Calculated properties

With HSE06 hybrid DFT, we obtain for MnCr$_2$WO$_8$ (No. 65) (remark: not the ground state) a largest single-site spin moment (m$_{max}$) of 2.905 Bohr magnetons.